{"formula": "oxygen substituting for nitrogen at the 180-degree domain wall on (10-10) in wurtzite AlN", "case": "zigzag IDB*, -2% biaxial strain perpendicular to c, q = +1, 92 Å² of wall per defect", "xc": "PBEsol on r2SCAN+rVV10 geometries", "remark": "not checked against measurements; uncorrected for its images' field, which can attract the wall", "binding energy of the defect to the domain wall, positive for attraction [eV]": 0.150, "abs(ΔE) between the two domains [eV]": 0.000}
{"formula": "a-InGaZnO4 (cooling rate 270 K/ps)", "case": "Ga atom (bonded to 4 O; 2.89 Å from the defect) at an O vacancy (charge +2; the missing O was bonded to 1 In, 1 Ga and 1 Zn; nearest metals In at 2.6 Å, Zn at 2.7 Å, Zn at 2.8 Å, Ga at 2.9 Å and In at 3.1 Å)", "xc": "LAK on r2SCAN geometries", "remark": "such values missed their lab check; a learned potential made the glass; includes a lasting rearrangement of the glass", "gallium-71 quadrupolar coupling C_Q [MHz]": 17.8}
{"formula": "hydrogen-terminated silicon (111) with one Si-H bond per top-layer atom", "case": "etch step (*Si)Ge(OH)3 + HCl(g) → *SiH + GeCl(OH)3(g) (HCl breaking the last Ge-Si back bond), in-plane cell area of 1.15 nm²", "xc": "rev-vdW-DF2//r2SCAN+rVV10", "remark": "not checked against measurements", "binding energy of the reactant to the surface (negative if bound) [eV]": -0.44, "overall reaction energy (isolated reactants to isolated products) [eV]": -0.01, "energy of the adsorbed products relative to the separated reactants [eV]": -0.30, "desorption energy of the gas-phase product [eV]": 0.29}
{"formula": "tetragonal LaC2", "sg": "I4/mmm, tetragonal", "xc": "r2SCAN + Boltzmann transport with electron-phonon scattering", "remark": "this method missed its lab check on Hall coefficients for a constant mean free path", "ordinary Hall coefficient for B ∥ a and ωcτ ≪ 1 at 295 K (RH < 0 for electrons) [×10⁻¹⁰ m³/C]": -3.20, "normal Hall coefficient at 295 K in a weak magnetic field parallel to c (negative for n-type conduction) [×10⁻¹⁰ m³/C]": -2.51, "orientation-averaged normal Hall coefficient at 295 K (low field, negative for n-type conduction) [×10⁻¹⁰ m³/C]": -2.97, "295 K Hall mobility calculated from directional means (phonon scattering only) [cm2/V·s]": 19}
{"formula": "isolated neutral Ar–Kr atom pair", "case": "zero of energy at infinitely separated atoms, lowest electronic state obtained", "xc": "scalar-relativistic r2SCAN", "remark": "this method missed its lab check on noble gases' repulsion below 80 eV", "E_int at R = 1.8 Å [eV]": 11.40, "E_int at R = 2 Å [eV]": 6.207, "E_int at R = 2.2 Å [eV]": 3.289, "E_int at R = 2.4 Å [eV]": 1.695, "E_int at R = 2.6 Å [eV]": 0.846, "E_int at R = 2.8 Å [eV]": 0.406}
{"formula": "C2F5COF(g) dissociating to CF2CFO(g) and CF3(g)", "case": "parent molecule: pentafluoropropionyl fluoride", "xc": "r2SCAN-D4//ωB97X-D3(BJ)", "remark": "not checked against measurements", "0 K bond dissociation energy [eV]": 3.16}
{"formula": "a 5-layer stack of MoS2 in AbA BcB CaC BcB AbA stacking", "case": "sites lettered from the bottom, anions in capitals", "xc": "r2SCAN+rVV10", "remark": "not checked against measurements", "valence band maximum at the Γ point with respect to the top-surface vacuum level [eV]": -5.439, "layer-projected weight of the valence band maximum (VBM) on layer 1 from the bottom [%]": 4, "layer-projected weight of the valence band maximum (VBM) on layer 2 from the bottom [%]": 24, "layer-projected weight of the valence band maximum (VBM) on layer 3 from the bottom [%]": 44, "layer-projected weight of the valence band maximum (VBM) on layer 4 from the bottom [%]": 24, "layer-projected weight of the valence band maximum (VBM) on layer 5 from the bottom [%]": 4}
{"formula": "cubic BAs", "sg": "F-43m, cubic", "case": "point defect Fe_i, defect conc. 1E20/cm³, zero charge, 2 unpaired e⁻", "xc": "r2SCAN + T-matrix and Boltzmann transport", "remark": "this method missed its lab check; leaves out scattering by the defect's spin or reorientation", "phonon thermal conductivity at 300 K including only the defect's force-constant perturbation and not its mass [W/m·K]": 176}
{"formula": "non-crystalline In-Zn oxide of metal composition In:Zn = 1:2", "case": "Zn atom (bonded to 4 O at 1.90 to 2.08 Å), defect-free, melt-quenched sample 2", "xc": "HSE06 on r2SCAN geometries", "remark": "such values missed their lab check; a learned potential made the glass", "nuclear quadrupole coupling constant C_Q of ⁶⁷Zn [MHz]": 24.1}
{"formula": "amorphous HfO2 with 6.7 OH per nm²", "case": "reaction O-H* + HfCl4 → O-HfCl3* + HCl at a full inhibitor layer of trimethoxy(phenyl)silane (bound by SiPh(OMe)3 + H* → SiC8H11O2* + CH4O; 2.5 per nm²), less one molecule per cell,, 1.19 nm² cell", "xc": "rev-vdW-DF2//r2SCAN+rVV10", "remark": "not checked against measurements; one patch of a glass that a learned potential made; the reference layer relaxed to a lower form", "ETS − E(separated reactants) [eV]": -0.48, "surface reaction barrier starting from the adsorbed state [eV]": 1.63, "change in transition-state energy due to the inhibitor (inhibited − uninhibited, most favorable site on each) [eV]": 0.84, "reaction energy from the separated reactants to the adsorbed products [eV]": -1.45, "overall reaction energy, separated reactants to separated products [eV]": -1.05}
{"formula": "non-crystalline Ga-Zn oxide of metal composition Ga:Zn = 2:1", "case": "Ga atom (bonded to 4 O; 3.40 Å from the defect) (the lower in coupling of 2 such) at an O vacancy holding two H (charge 0; as two H on metals; the missing O was bonded to 3 Ga; nearest metals Ga at 1.9 Å, Ga at 2.0 Å, Ga at 2.4 Å, Ga at 3.3 Å and Ga at 3.4 Å)", "xc": "LAK on r2SCAN geometries", "remark": "such values missed their lab check; a learned potential made the glass; the sign means little, as η is near 1", "gallium-71 quadrupolar coupling C_Q [MHz]": 8.4}
{"formula": "Hf0.5Zr0.5O2:Ca (Pca2₁, 3.12% cation-site substitution, 1.56% of O sites vacant for charge balance)", "case": "(111) layer biaxially strained by -2%, one Zr16Hf15CaO63 quasirandom cell, no configurational averaging", "xc": "r²SCAN", "remark": "not checked against measurements", "unit-cell dimension a [Å]": 5.221, "b lattice parameter [Å]": 5.026, "unit-cell dimension along the c axis [Å]": 5.069}
{"formula": "a-HfO2/a-SiO2 stack", "case": "Hf atom (bonded to 6 O at 2.00 to 2.32 Å; 0.0 Å from the defect's centre; 2.0 Å into the amorphous HfO2 from the interface) at a regular Hf atom (as a self-trapping site) (charge -2; 2.0 Å into the amorphous HfO2 from the interface) in a stack", "xc": "PBEsol ΔSCF on HSE06 geometries", "remark": "atoms' shifts narrowly missed their lab check; one small model of the interface; includes a wider rearrangement of the stack; the frozen core made Hf's shifts 21% too large in test molecules", "core-level shift (CLS) of Hf 4f from its mean binding energy inside the pristine (defect-free) amorphous HfO2 [eV]": -1.55, "hafnium 4f chemical shift excluding final-state screening, referred to the average photoemission line inside the amorphous HfO2 film without the defect [eV]": -0.96, "final-state contribution to the Hf 4f core-level shift relative to the mean line inside defect-free amorphous HfO2 [eV]": -0.59}
{"formula": "clean TiN (100) facet", "case": "tetrakis(dimethylamido)hafnium adsorbed on a full inhibitor layer of 3-hexyne (bound by hexyne → C6H9* + ½ H2; 2.8 per nm²), less one molecule per cell,, surface cell area 1.78 nm², p = 10 Pa", "xc": "transition-state theory on rev-vdW-DF2//r2SCAN+rVV10", "remark": "not checked against measurements; its electronic state is in doubt; with estimated vibrations", "lg θeq for molecular adsorption at 250 °C, with no reactions considered": -7.7}
{"formula": "In6Au4K", "sg": "P-6m2, hexagonal", "case": "r²SCAN geometry", "xc": "LAK + Boltzmann transport with a constant mean free path", "remark": "not checked against measurements", "transverse orbital magnetoresistance Δρ/ρ at Bλ = 100 T nm (averaged over three axes) [%]": 3.8, "transverse orbital magnetoresistance Δρ/ρ at Bλ = 1000 T nm (averaged over three axes) [%]": 81, "longitudinal orbital MR (three-axis average, field × mean free path = 100 T nm) [%]": 1.4, "longitudinal orbital MR (three-axis average, field × mean free path = 1000 T nm) [%]": 23}
{"formula": "stepwise complex formation [AlF4(H2O)2]⁻ + F⁻ ⇌ [AlF5(H2O)]²⁻ + H2O in water", "xc": "PBE0-D3(BJ)/SMD//B3LYP-D4 with 12 explicit outer waters", "remark": "the same calculation in ωB97M-V/SMD missed its lab check; the method's mean absolute error on like measurements is 2.2 log units", "log10 K_assoc at T = 25 °C": -2.7}